First-principles data

Zr10GeSb6 (P-31m) by DFT-r2SCAN → L* value 75, colour parameter a* 2, colour coordinate b* 5, CIE 1976 a,b chroma 5
Y2RuIrIn (Imm2) by DFT-r2SCAN → elastic modulus c44 25.0 GPa, elastic modulus c55 23.0 GPa, elastic modulus c66 49.0 GPa